DFT results

Within PBEsol ΔSCF on r²SCAN+rVV10 geometries, an N atom (bonded to 2 C and Hf, and to Ga of the surface) of intact adsorbed Hf(NEtMe)4 on amorphous InGaZnO4 with 6.9 OH per nm² (coverage 0.43 per nm²) (remark: not checked against measurements; one small patch, and a learned potential made the glass; the surface is metastable, as it has a lower form; at best metastable, as a reacted form is lower) is found to have a N 1s binding energy shift vs. N bound to 2 C and Hf in gaseous TEMAH of 0.45 eV.

An N atom (bonded to 2 Ga at 1.87 to 1.98 Å and 2 Al at 1.92 to 1.94 Å; 3.3 Å from the defect's centre; 4.1 Å into the Al0.25Ga0.75N from the interface at the Ga face (0001) of Al0.25Ga0.75N) at an N vacancy (charge +3; 4.0 Å into the Al0.25Ga0.75N from the interface at the Ga face (0001) of Al0.25Ga0.75N) in a stack of Al2O3 on Al0.25Ga0.75N(0001) was studied in HSE06 ΔSCF (remark: atoms' shifts narrowly missed their lab check; one small model of the interface; the glass has partly ordered), where its change in the same atom's N 1s binding energy on introducing the defect equals 1.43 eV.

Within PBEsol ΔSCF on r²SCAN+rVV10 geometries, an N atom (bonded to 2 C and Hf) of intact adsorbed HfCp(NMe2)3 on bare Cu2O (111) substrate (coverage = 0.81/nm2) (remark: not checked against measurements; another termination may be more stable; the surface is metastable, as it has a lower form; partly dissociated, with a bond stretched by over 18%) is found to have a N 1s core-level shift (CLS) vs. N bonded to 2 C and Hf in gas-phase CpHf(NMe2)3, averaged over 3 such atoms of 0.06 eV.

An N atom (bonded to 3 Ga at 1.85 Å; 2.1 Å from the defect's centre; 3.5 Å into the GaN from the interface at the N face (000-1) of GaN) at a Ga vacancy (charge -2; spin moment 1 μB; 4.2 Å into the GaN from the interface at the N face (000-1) of GaN) in a stack of Al2O3/GaN(0001) stack was studied in r²SCAN ΔSCF on HSE06 geometries (remark: atoms' shifts narrowly missed their lab check; one small model of the interface; the glass has partly ordered; the mean of any spin-split line), where its N 1s binding energy minus its average over interior sites of the GaN without the defect equals -2.11 eV.

Within PBEsol ΔSCF on r²SCAN geometries, interstitial Rh in wurtzite GaN in P63mc (charge +3, atom: N with 4 Ga at 2.01 to 2.05 Å and 1 Rh at 2.21 Å, 2.2 Å from the defect) (remark: such values missed their lab check) is found to have a N 1s core-level shift (CLS) referenced to the ideal bulk crystal of 1.67 eV.

A defect pair of nitrogen replacing oxygen and zirconium replacing scandium (NO–ZrSc) in bixbyite Sc2O3 (charge -2, on the Sc site with 6 O at 2.08 to 2.16 Å, atom: N with 3 Sc at 2.07 to 2.10 Å and 1 Zr at 2.10 Å, part of the defect) was studied in PBEsol ΔSCF on r²SCAN geometries (remark: such values missed their lab check), where its N 1s XPS chemical shift vs. N on the O site (q = -1) equals 0.07 eV.

Within HSE06 ΔSCF on r²SCAN+rVV10 geometries, an N atom (bonded to 2 C and Ta; N-C 1.45 Å, N-Ta 2.04 Å) of intact adsorbed Ta(NMe2)5 on fluorinated (-111) facet of m-HfO2 (θ_F = 18.3 nm⁻²) (coverage = 0.76/nm2) (remark: not checked against measurements; the surface is metastable, as it has a lower form; a bond of the surface opens) is found to have a N 1s binding energy shift with respect to N bonded to 2 C and Ta in gaseous pentakis(dimethylamido)tantalum, average of 5 such atoms of 3.05 eV.

Within PBEsol ΔSCF on HSE06 geometries, an N atom (bonded to 4 Si at 1.73 to 1.97 Å; 3.0 Å from the defect's centre; 4.1 Å into the amorphous Si3N4 from the interface at the N face (000-1) of Al0.25Ga0.75N) at interstitial H (charge -1; 5.4 Å into the amorphous Si3N4 from the interface at the N face (000-1) of Al0.25Ga0.75N) in a stack of Si3N4/Al0.25Ga0.75N stack with interfaces on the polar Al0.25Ga0.75N faces (remark: atoms' shifts narrowly missed their lab check; one small model of the interface; includes a wider rearrangement of the stack; includes this model's interface dipole) is found to have a N 1s binding energy minus its average over interior sites of the Al0.25Ga0.75N without the defect of 0.97 eV, a nitrogen 1s chemical shift excluding final-state screening, referred to the average photoemission line inside the Al0.25Ga0.75N without the defect of 0.34 eV and a ΔEB(N 1s), final-state component, referred to the average line inside the Al0.25Ga0.75N in the defect-free structure of 0.63 eV.